Computed values

Crystal & Space group & Case & Method & Remark & m$_e$* [m_0] \\
\hline
Sn$_2$BiScSe$_2$S$_3$ & Cm & (001) in-plane biaxial strain of +3.6%, no out-of-plane cell relaxation & r2SCAN meta-GGA & doubtful & 0.25 \\
NiTa2Cl12 & P-1 & -2.4% uniaxial strain along [100] & HSE06 hybrid DFT & doubtful & 2.76 \\